Calculated properties

compound, case, functional, remark, length of the breaking Ru-O bond in the transition state [Å], "absolute value of the transition-state imaginary frequency, frozen slab [cm-1]", total net Bader charge of the adsorbed species in the TS geometry [e], ZPVE correction to the forward barrier height [eV]
ligand dissociation step Ru(acac)2* → Ru(acac)* + acac* over Ru(10-15), acac: acetylacetonate, rev-vdW-DF2, "the barrier may be too low, as DFT didn't follow the whole path", 2.77, 81, -1.14, -0.01